DFT results

Crystal & Symmetry & Case & Method & Remark & Result \\
\hline
CoPd3Ni4 & C2/m & Fe atom occupying a Co lattice site, 1 in 4 & r2SCAN meta-GGA & - & substitution energy -0.51 eV \\
Mo3Se3I & R-3 & neutral I-on-Mo antisite, 28-atom cell & HSE06 hybrid DFT & - & near-Fermi-level density of states (DOS, window half-width ≈ 0.4 eV) 0.232 states/eV per atom \\
ordered PbSe0.75Te0.25 & Imm2 & (100) facet, 9.3 Å film & HISS+SOC & - & electron affinity 4.26 eV \\
CaMg2AsSb & P3m1 & neutral Mg vacancy (7-fold site), 45-atom cell, from the pure elements & DFT (PBEsol) & - & E_form 2.45 eV \\
AlB2N3 & Pm & neutral native N interstitial, 48-atom cell & DSH & doubtful & calculated widest band gap in the vicinity of the Fermi level 3.817 eV \\
BaCoO2 & P3121 & (10-10) facet, 16.4 Å film & r2SCAN meta-GGA & - & electron affinity 2.35 eV \\
monoclinic AlNbO4 & - & - & GW (G0W0 from HSE06) & - & calculated E_g 6.05 eV \\
EuIr2Si2 & I4/mmm & (100) facet, 6.1 Å film & HSE06 hybrid DFT & - & total magnetic moment per atom 1.35 Bohr magnetons per atom \\
LaSnSe & P4/nmm & neutral Sn-on-La antisite, 24-atom cell, from the pure elements & r2SCAN meta-GGA & - & E_form 4.64 eV \\
Ga8Al3 & C2/m & (100) facet, 4.3 Å film & DFT-LDA & doubtful & near-Fermi-level density of states (DOS, window half-width ≈ 0.2 eV) 0.482 states/eV per atom \\
Hf3Si2 & P4/mbm & neutral Hf vacancy (6-fold site), 30-atom cell & r2SCAN+SOC & - & near-Fermi-level density of states (DOS, window half-width ≈ 0.4 eV) 0.616 states/eV per atom \\
Rb4PtAs2 & R-3m & Sn atom occupying an As lattice site, 1 in 8 & PET-OMat-S (machine-learned potential) & - & substitution energy 1.00 eV \\
VCd3Ga3 & R-3m & - & PBEsol+DMFT & - & largest long-lived d-shell local moment in the paramagnetic state 0.522 μB; maximum equal-time d-shell moment 2.138 μB; quasiparticle mass enhancement 1.299 \\
InGa4AsSb4 & Cm & neutral Ga vacancy (site 1 of 4), 30-atom cell, from the pure elements & HSE06 hybrid DFT & doubtful: it includes the strain energy of another functional's geometry & E_form 2.91 eV \\
RhPt2Zn & R-3m & (11-20) facet, 9.6 Å film & HSE06 hybrid DFT & - & near-Fermi-level density of states (DOS, window half-width ≈ 0.2 eV) 0.442 states/eV per atom; spin polarization near the Fermi level -25.73 %; largest on-site spin moment 1.501 μB \\
W2Al & P-3m1 & - & SevenNet-l3i5 (machine-learned potential) & - & elastic constant C11 314.8 GPa; elastic constant C12 167.0 GPa; elastic constant C13 154.8 GPa; elastic constant C33 351.3 GPa; elastic constant C44 35.28 GPa \\